{"compound": "rhombohedral RbSbF₆", "space_group": "R3̄", "system": "(112̄0)-oriented surface, d_slab = 7.7 Å", "method": "DFT-PBEsol", "CBM depth below vacuum [eV]": 4.42}
{"compound": "monoclinic HgCd₂Mg₂TeSe₄", "space_group": "C2", "system": "(100)-oriented surface, d_slab = 9.7 Å", "method": "DFT-PBEsol", "CBM depth below vacuum [eV]": 4.75}
{"compound": "Bi3SbSe6", "system": "sheet", "method": "DFT (LDA)", "CBM depth below vacuum [eV]": 5.28}
{"compound": "tetragonal SnSi₂Ge₃", "space_group": "I4̄m2", "system": "(100)-oriented surface, 8.1 Å slab, dangling bonds saturated with H", "method": "DFT-PBEsol", "CBM depth below vacuum [eV]": 3.56}